First-principles data

SrLa3Sb4Te4 [P4mm, tetragonal]; r2SCAN+rVV10; field gradient Vzz at Sb -47.10 10²¹ V/m²; asymmetry η of the gradient at Sb 0.03; frequency of ¹²¹Sb's highest NQR line 185.5 MHz